Calculated properties

| Compound | Symmetry | System | Functional | Self-trapping energy E_ST [eV] | Energy level above the valence band maximum [eV] | Structural distortion energy ΔE_dist [eV] |
|---|---|---|---|---|---|---|
| orthorhombic YMgInS4 | Imma, No. 74 | self-trapped hole polaron | r2SCAN | 0.08 | 0.85 | 0.77 |